Simulation summary

| formula | system | functional | remark | shortest oxygen–hydrogen distance, from the molecule to the surface [Å] | q_Bader of the adsorbed molecule [e] |
|---|---|---|---|---|---|
| a-Si2N2O with mixed termination (1.7 NH2 + 3.4 OH + 3.4 NH per nm²) | RuO4 adsorbed, 1.18 nm² surface unit cell | r2SCAN+rVV10 | an electron probably moves on adsorption; one patch of a glass that a learned potential made; the slab has a lower form | 2.24 | -0.09 |